Calculated properties

In2Al5As4Bi3 (R3m); PET-MAD-S 1.6 (machine-learned potential); compression modulus 53 GPa
orthorhombic Ba2CdGa6Mg (C222); MS2; near-Fermi-level density of states (DOS, window half-width ≈ 0.4 eV) 0.341 states/eV per atom
hexagonal CaCdOS (P63mc), same cell size and shape as CaCdOSe; MACE-MPA-0+D3(BJ) (machine-learned potential); minimum optical phonon frequency ω_min at the Γ point (imaginary modes negative) 48.44 cm⁻¹
trigonal CaO6SnTe (P312); DFT-PBEsol; static k value 9.8
SrLuCo4Ge4 (Cmmm); PET-OMat-S (machine-learned potential); S-wave velocity of the polycrystalline material 2.755 km s⁻¹; ΘD (elastic) 358.7 K
hexagonal AsAuSr (P-6m2); DFT-PBEsol; minimum optical phonon frequency ω_min at the Γ point (imaginary modes negative) 42.34 cm⁻¹
tetragonal HfN2STi (I4mm); LC-ωPBE+SOC; theoretical bandgap energy 6.50 eV
In2Ga2PAs3 (P3m1), +3.6% uniaxial strain along [0001], other dimensions held; DFT-r2SCAN; mean nearest-neighbor separation 2.531 Å; minimum first-shell distance around Ga 2.492 Å; longest Ga–neighbour distance in the first coordination sphere 2.519 Å
rhombohedral CsIF6 (cesium hexafluoroiodate(V)) (R-3m); SevenNet-l3i5 (machine-learned potential); Hill shear modulus 5.80 GPa; Young's modulus (Voigt–Reuss–Hill average) 15.38 GPa; C11 29.01 GPa; C12 13.33 GPa; C13 5.51 GPa; C33 27.08 GPa
tetragonal As4CdGeIn2 (I-42m); DFT-PBEsol; volume 26.6 Å3/atom
tetragonal AlCu3 (I4/mmm); DFT-PBEsol; ΔHf -0.20 eV per atom; vs lab value: AlCu3 (phase not stated): formation enthalpy -16.8 kcal/mol (298 K)
Fr2Mn2BrCl5 (Amm2), +2.4% uniaxial strain along [100], other dimensions held; RS-DDH (remark: not the ground state); net magnetic moment μ 1.00 μB/atom
Al3PAsSb (Cm); DFT-r2SCAN; volume 24.1 Å3/atom
orthorhombic Ni5Zr (Cmmm); EAM (force field); minimum optical phonon frequency ω_min at the Γ point (imaginary modes negative) 128.4 cm⁻¹
cubic MoSe2 (molybdenum diselenide) (Pa-3); HISS; volume 20.8 Å3/atom
rhombohedral YOI (yttrium oxyiodide) (R-3m); HSE06+D3(BJ); theoretical bandgap energy 3.08 eV
hexagonal BiCuSr (P63/mmc); MACE-MPA-0+D3(BJ) (machine-learned potential); minimum optical phonon frequency ω_min at the Γ point (imaginary modes negative) 51.67 cm⁻¹
Ca3CuAl3Sn2 (P-62m); DFT-r2SCAN; volume 22.7 Å3/atom
monoclinic CdHgMg2Se4 (Pm); DFT-HSE06; volume 29.2 Å3/atom
tetragonal CaCu2Zn2 (I4/mmm); DFT-r2SCAN (remark: without LO-TO splitting); highest Γ-point phonon frequency 214 cm⁻¹
orthorhombic Nb2Ta3W (Cmmm); DFT-r2SCAN; Ta–neighbour distance averaged over the 8 closest atoms 2.839 Å
cubic CaLaMg2 (Fm-3m); DFT-r2SCAN (remark: without LO-TO splitting); highest Γ-point phonon frequency 210 cm⁻¹
monoclinic S4WZr (Cm); r²SCAN+D3(BJ) (remark: without LO-TO splitting); highest Γ-point phonon frequency 400 cm⁻¹
tetragonal N4Sc2SnZn (I-4); DFT-r2SCAN; static k value 11.7
BaSrMg4Ag6 (P6/mmm); WC; near-Fermi-level density of states (DOS, window half-width ≈ 0.4 eV) 0.461 states/eV per atom; frequency of the highest optical mode at Γ in the computed cell 280.3 cm⁻¹; SrMg2Ag3–BaMg2Ag3 mixing energy (P6/mmm endmembers as reference) -1.554 meV per atom
Mg2CdZnSe4 (P-4m2); OFR2; harmonic mean of the directional hole effective masses 0.405 m_e
tetragonal As2La2O2PdZn (P-4m2), [100] axis strained by +1.6%, remaining dimensions unchanged; DFT-r2SCAN; mean nearest-neighbor separation 2.460 Å; minimum first-shell distance around As 2.535 Å; longest As–neighbour distance in the first coordination sphere 2.553 Å
cubic NiPd2Sn (Fm-3m), same cell size and shape as Pd2AgSn; r²SCAN+SOC; net magnetic moment μ 0.13 μB/atom
cubic Cu2Ge (Fm-3m); PET-OMat-S (machine-learned potential); volume 15.3 Å3/atom
Y2S2Te (P-3m1); DFT-r2SCAN; volume 26.6 Å3/atom
tetragonal IrNb3Ru2 (P4/mmm); DFT-PBEsol; compression modulus 255 GPa
monoclinic Al2Ga2S3Te3 (Cm); SCAN+rVV10; ΔHf -0.66 eV per atom